Computed values

We ran PBEsol ΔSCF on r²SCAN+rVV10 geometries on a surface Hf atom (bonded to 4 O, and to 2 O of the adsorbate; 0.8 Å below the adsorbate-free surface's top heavy atom) beside reacted acetylacetone (enol) (split into C5H7O2 (on Hf) and H (on O)) on bare monoclinic HfO2(001) (coverage 0.95 per nm²) (remark: its lab check passed, but had no case like this; the surface is metastable, as it has a lower form; its calibration, in a metal, may not carry over; other products may be lower; less sure for a transition metal in a compound) and found that its Hf 4f7/2 BE (vs. E_vac of the adsorbate-free surface, one-point calibration to experiment) is 21.76 eV.